Crystal & Symmetry & Case & Functional & Remark & Result \\
\hline
GdSn₂(010) & Cmcm, no. 63 & d_slab = 8.1 Å & WC & - & density of states within about 0.2 eV of the Fermi level 0.800 states/eV per atom; spin polarisation near the Fermi level -34.19 %; largest spin moment on one atom 7.013 μB \\
HfAuAg & P4/nmm, no. 129 & neutral Ag vacancy defect, 24 atoms per supercell & r²SCAN & - & mean outward shift of the defect site's first shell of neighbours -0.078 Å; largest shift of a host atom 0.176 Å \\
CaY₂SnN & P4/mmm, no. 123 & - & r²SCAN & - & density of states within about 0.4 eV of the Fermi level 0.392 states/eV per atom \\
Cu₃VSe₃S & R3m, no. 160 & - & AM05 & - & energy of formation -0.50 eV per atom \\
Sc2InSe & R-3m & Ga substituting for In, 1 in 7 & r2SCAN+SOC & doubtful: it includes the strain energy of another functional's geometry & substitution energy -0.06 eV \\
MgHg₃Se₄ & P4̄3m, no. 215 & Br substituting for Se, on 1 of 16 sublattice sites & GGA-PBEsol & - & substitution energy -0.22 eV \\
Mg₂Cu₃P & P6₃/mmc, no. 194 & Cd substituting for Mg, on 1 of 12 sublattice sites & HSE & - & density of states within about 0.4 eV of the Fermi level 0.170 states/eV per atom \\
Au4InSn2 & Pbam & - & MS-PBEl & doubtful: it includes the strain energy of another functional's geometry & energy of formation -0.15 eV per atom \\
HgZn₂O₃ & Fdd2, no. 43 & Ga substituting for Zn (site 1 of 3), on 1 of 8 sublattice sites & GGA-PBEsol & - & substitution energy -1.26 eV \\
Cu2CdGeS3Te & Cm & Mn substituting for Cu, 1 in 8 & DFT-LDA & doubtful: it includes the strain energy of another functional's geometry & substitution energy 0.86 eV \\
Zn₇S₅Te₂ & Cm, no. 8 & - & r²SCAN & - & lattice constant a 17.13 Å; lattice constant b 3.965 Å; lattice constant c 9.700 Å; β of the conventional cell 111.6 ° \\
Ta₃W₂Fe & P4/mmm, no. 123 & - & PBEsol+DMFT & - & largest lasting moment of a d shell in the paramagnet 0.517 μB; largest instantaneous moment of a d shell 1.829 μB \\